compound	theory	result
phosphorus-doped CdTe containing 50 mol% ZnTe, with a dopant concentration of 10^17.25 cm⁻³, after growth in 10^0 bar of hydrogen at 1000 °C and anion share 0 followed by annealing at 400 °C	VASP (PBEsol with hybrid band edges)	common logarithm of the number of holes per cubic centimeter 17.18; thermal ionisation energy of the acceptor 0.0472 eV; log10 of the compensating charge density in cm⁻³ 16.35; supersaturation of the dopant -0.980 eV
AlAs grown in a hydrogen ambient (10^−1 bar, 900 °C, anion share 0.66) with Be at a doping level of 10^19.45 cm⁻³ and given a post-growth anneal at 450 °C	our DFT code (r2SCAN)	common logarithm of the number of holes per cubic centimeter 19.45; supersaturation of the dopant -0.284 eV
beryllium-doped GaAs containing 20 mol% GaP, with a dopant concentration of 10^18.55 cm⁻³, after growth in 10^−1 bar of hydrogen at 1000 °C and anion share 0.57 followed by annealing at 550 °C	our DFT code (r2SCAN)	common logarithm of the number of holes per cubic centimeter 18.55; thermal ionisation energy of the acceptor 0.0240 eV; log10 of the compensating charge density in cm⁻³ 14.02; supersaturation of the dopant -1.13 eV
(Cu, In)-codoped ZnTe (10^20.7 and 10^20.53 cm⁻³, respectively) grown at 1000 °C and an anion share of 1	HSE (33% exchange) defect energies with mass action	common logarithm of the number of holes per cubic centimeter 20.00; log10 of the compensating charge density in cm⁻³ 20.13; log₁₀ of the solute saturation concentration in cm⁻³ 20.81; supersaturation of the dopant -0.0578 eV